1. second transition state in the aqueous cleavage of the B-O bond of [B(OH)2F-OSiH3]⁻ (a cluster model of borosilicate glass) by water (helped by H3PO4), 3 further explicit waters, etchant at 1 mol/L, dissociative path; at this point: B-O forms: ωB97M-V/SMD//B3LYP-D4 net atomic charge of the boron centre from intrinsic atomic orbitals 1.00 e, IAO-derived partial atomic charge on the O being displaced -0.89 e, Wiberg bond index (WBI) for the incipient B–O bond 0.23
2. intermediate in the aqueous cleavage of the B-O bond of [B(OH)2F-OSiH3]⁻ (a cluster model of borosilicate glass) by acid hydrolysis with H3O⁺, 3 further explicit waters, etchant at 1 mol/L, dissociative path; at this point: with the bond broken and nothing in its place: ωB97M-V/SMD//B3LYP-D4 net atomic charge of the boron centre from intrinsic atomic orbitals 1.04 e, IAO-derived partial atomic charge on the O being displaced -0.91 e
3. intermediate in the aqueous cleavage of the B-F bond of [B(OH)2F-F]⁻ by water, 3 further explicit waters, in pure water, dissociative path; at this point: with the bond broken and nothing in its place: ωB97M-V/SMD//B3LYP-D4 net atomic charge of the boron centre from intrinsic atomic orbitals 1.05 e, IAO-derived partial atomic charge on the F being displaced -0.65 e
4. intermediate in the aqueous cleavage of the B-O bond of [B(OH)3-OSiH3]⁻ (a cluster model of borosilicate glass) by HF2⁻, 3 further explicit waters, etchant at 1 mol/L, dissociative path; at this point: with the bond broken and nothing in its place: ωB97M-V/SMD//B3LYP-D4 (remark: continuum solvation is poor at so high a charge) net atomic charge of the boron centre from intrinsic atomic orbitals 0.95 e, IAO-derived partial atomic charge on the O being displaced -0.95 e
5. the second transition state in the aqueous cleavage of the B-O bond of [B(OH)2F-OSiH3]⁻ (a cluster model of borosilicate glass) by OH⁻, 3 further explicit waters, etchant at 1 mol/L, dissociative path; at this point: B-O forms and 2 H transfers: ωB97M-V/SMD//B3LYP-D4 (remark: continuum solvation is poor at so high a charge) net atomic charge of the boron centre from intrinsic atomic orbitals 0.97 e, IAO-derived partial atomic charge on the O being displaced -1.05 e, Wiberg bond index (WBI) for the incipient B–O bond 0.28
6. the second transition state in the aqueous cleavage of the B-F bond of [B(OH)2F-F]⁻ by acid hydrolysis with H3O⁺, 3 further explicit waters, etchant at 1 mol/L, dissociative path; at this point: B-O forms: ωB97M-V/SMD//B3LYP-D4 net atomic charge of the boron centre from intrinsic atomic orbitals 1.02 e, IAO-derived partial atomic charge on the F being displaced -0.59 e, Wiberg bond index (WBI) for the incipient B–O bond 0.24
7. intermediate in the aqueous cleavage of the B-F bond of [B(OH)2F-F]⁻ by water (helped by HF), 3 further explicit waters, etchant at 1 mol/L, dissociative path; at this point: with the bond broken and nothing in its place: ωB97M-V/SMD//B3LYP-D4 net atomic charge of the boron centre from intrinsic atomic orbitals 1.05 e, IAO-derived partial atomic charge on the F being displaced -0.60 e
8. intermediate in the aqueous cleavage of the B-O bond of [B(OH)F2-OSiH3]⁻ (a cluster model of borosilicate glass) by OH⁻, 3 further explicit waters, etchant at 1 mol/L, dissociative path; at this point: with the bond broken and nothing in its place: ωB97M-V/SMD//B3LYP-D4 (remark: continuum solvation is poor at so high a charge) net atomic charge of the boron centre from intrinsic atomic orbitals 1.05 e, IAO-derived partial atomic charge on the O being displaced -1.05 e